Crystal; Symmetry; System; Method; Remark; Result
NiAs-type CuSn; -; neutral antisite Sn on the Cu sublattice, 32-atom cell, Cu-rich; r²SCAN+D3(BJ)-ATM; doubtful; formation enthalpy 1.4 eV
rhombohedral Cd5Mg3Se2Te6; No. 160; neutral antisite Mg on the Cd sublattice (site 2 of 5), 48-atom cell; LDA; -; "theoretical largest eigenvalue gap in the neighborhood of the Fermi level 0.630 eV; theoretical E_gap (HOMO-LUMO) 0.630 eV"